{"formula": "missing oxygen atom in amorphous In-Ga oxide with an In-to-Ga atomic ratio of 1:5", "case": "sample #2 (180 atoms), Fermi level at the CBM, relative to ½O2", "xc": "hybrid DFT (HSE06)", "remark": "a learned potential made the glass; not checked against measurements", "formation energy at the most stable site (charge +2) [eV]": 3.01, "formation energy at the most stable site (charge 0) [eV]": 2.81}
{"formula": "V_O defect in amorphous InGaZnO4 generated with a cooling rate of 3 K/ps", "case": "sample #4 (168 atoms), Fermi level at the CBM, relative to ½O2", "xc": "hybrid DFT (HSE06)", "remark": "a learned potential made the glass; not checked against measurements", "formation energy at the most stable site (charge +2) [eV]": 1.78, "formation energy at the most stable site (charge 0) [eV]": 2.76}
{"formula": "missing oxygen atom in amorphous In-Zn oxide with an In-to-Zn atomic ratio of 5:1", "case": "sample #7 (174 atoms), Fermi level at the CBM, relative to ½O2", "xc": "DD-PBE0", "remark": "a learned potential made the glass; not checked against measurements", "formation energy at the most stable site (charge 0) [eV]": 2.57}
{"formula": "missing oxygen atom in amorphous In-Ga oxide with an In-to-Ga atomic ratio of 1:1", "case": "sample #3 (180 atoms), Fermi level at the CBM, relative to ½O2", "xc": "DD-PBE0", "remark": "a learned potential made the glass; not checked against measurements; corrected for the glass's own relaxation", "formation energy at the most stable site (charge +2) [eV]": 2.57}
{"formula": "missing oxygen atom in amorphous In-Ga oxide with an In-to-Ga atomic ratio of 1:2", "case": "sample #3 (180 atoms), Fermi level at the CBM, relative to ½O2", "xc": "hybrid DFT (HSE06)", "remark": "a learned potential made the glass; not checked against measurements", "formation energy at the most stable site (charge +2) [eV]": 2.52, "formation energy at the most stable site (charge 0) [eV]": 2.81}
{"formula": "interstitial H in amorphous In-Ga-Zn oxide (In:Ga:Zn = 3:2:1)", "case": "mean over samples, Fermi level at the conduction band minimum, against ½H2", "xc": "DD-PBE0", "remark": "a learned potential made the glass; not checked against measurements", "formation energy at the most stable site (charge +1) [eV]": -0.78, "formation energy at the most stable site (charge -1, counting only the hydride at -1) [eV]": 0.42}
{"formula": "missing oxygen atom in amorphous In-Zn oxide with an In-to-Zn atomic ratio of 1:2", "case": "sample-averaged, E_F = CBM, ½O2 reference", "xc": "DD-PBE0", "remark": "a learned potential made the glass; not checked against measurements", "formation energy at the most stable site (charge +2) [eV]": 2.22, "formation energy at the most stable site (charge 0) [eV]": 2.43}
{"formula": "H interstitial in an amorphous In-Zn mixed oxide (In:Zn = 2:1 by moles of metal)", "case": "sample #7 (168 atoms), Fermi level at the CBM, relative to ½H2", "xc": "HSE06 (relaxed in HSE06)", "remark": "a learned potential made the glass; not checked against measurements; includes a lasting rearrangement of the glass", "formation energy at the most stable site (charge -1, as a hydroxyl beside two trapped electrons) [eV]": 0.22}
{"formula": "interstitial H in amorphous Ga-Zn oxide (Ga:Zn = 2:1)", "case": "168-atom sample no. 8, Fermi level at the conduction band minimum, against ½H2", "xc": "HISS", "remark": "a learned potential made the glass; not checked against measurements", "formation energy at the most stable site (charge +1) [eV]": 0.09, "formation energy at the most stable site (charge -1, counting only the hydride at -1) [eV]": -0.26}
{"formula": "interstitial H in amorphous In-Ga-Zn oxide (In:Ga:Zn = 2:2:1)", "case": "mean over samples, Fermi level at the conduction band minimum, against ½H2", "xc": "DD-PBE0", "remark": "a learned potential made the glass; not checked against measurements", "formation energy at the most stable site (charge +1) [eV]": -0.69, "formation energy at the most stable site (charge -1, counting only the hydride at -1) [eV]": 0.15}
{"formula": "an O vacancy in amorphous In-Ga-Zn oxide (In:Ga:Zn = 2:1:1)", "case": "171-atom sample no. 2, Fermi level at the conduction band minimum, against ½O2", "xc": "HSE06 (relaxed in HSE06)", "remark": "a learned potential made the glass; not checked against measurements", "formation energy at the most stable site (charge 0) [eV]": 2.59}
{"formula": "H interstitial in an amorphous In-Zn mixed oxide (In:Zn = 1:1 by moles of metal)", "case": "sample #6 (162 atoms), Fermi level at the CBM, relative to ½H2", "xc": "HISS", "remark": "a learned potential made the glass; not checked against measurements; the trap may ionise in a larger cell", "formation energy at the most stable site (charge -1, as a hydroxyl beside two trapped electrons) [eV]": -0.11}
{"formula": "H interstitial in an amorphous Ga-Zn mixed oxide (Ga:Zn = 1:2 by moles of metal)", "case": "sample #7 (156 atoms), Fermi level at the CBM, relative to ½H2", "xc": "HSE06 (relaxed in HSE06)", "remark": "a learned potential made the glass; not checked against measurements; includes a lasting rearrangement of the glass", "formation energy at the most stable site (charge -1, as a hydroxyl beside two trapped electrons) [eV]": 0.03}